First-principles data

## NiNb2S6 in C2/m, sheet, 1 layer
HSE06 hybrid DFT results
workfunction: 5.84 eV

## Ga6Se5S in Cm
r2SCAN+D3(BJ) results
cell parameter a: 19.29 Å
unit-cell parameter b: 3.727 Å
length of lattice vector c: 9.085 Å
density: 4.862 g/cm³
mean nearest-neighbour (NN) spacing: 2.417 Å
lattice angle β of the conventional cell: 117.9 °

## TaNbV10 in C2/m
HSE06 hybrid DFT results
density of states N(E) averaged over approximately EF ± 0.4 eV: 1.152 states/eV per atom
mixing energy relative to NbV5 and TaV5 in the Cmmm structure: 4.032 meV/atom

## CsCl-type PdCu
r2SCAN+SOC results
density of states N(E) averaged over approximately EF ± 0.4 eV: 0.966 states/eV per atom

## trigonal Cu2FeAlO4 in No. 164
r2SCAN meta-GGA results
heat of formation: -1.73 eV per atom

## monoclinic Sr4CuAg3Zn2 in No. 8
DFT (PBEsol) results
mean separation ⟨d⟩ between copper and its 3 closest neighbors: 2.584 Å
mean separation ⟨d⟩ between silver and its 3 closest neighbors: 2.754 Å

## tetragonal KMnCl3 in No. 140, neutral missing Mn atom (VMn), 30-atom cell, from the pure elements
SevenNet-0 (machine-learned potential) results
energy of formation: 1.27 eV

## orthorhombic PdGeS3 in No. 36, sheet, 2 layers
HSE12 results
electron affinity: 4.35 eV

## orthorhombic Ti3Ru(010) slab in No. 63, 17.7 Å film
DFT (PBEsol) results
density of states N(E) averaged over approximately EF ± 0.2 eV: 1.074 states/eV per atom

## tetragonal SrGaSi in No. 109
HSE06 hybrid DFT results
density of states N(E) averaged over approximately EF ± 0.4 eV: 0.344 states/eV per atom

## rhombohedral CdS in No. 160
DFT (PBEsol) results
heat of formation: -0.64 eV per atom
observed: CdS (ZnS type): formation enthalpy = -162 kJ/mol

## cubic NbMnRuIr(110) slab in No. 216, 8.7 Å film
HSE06 hybrid DFT results
remark: doubtful: it includes the strain energy of another functional's geometry
specific surface energy: 2.72 J/m2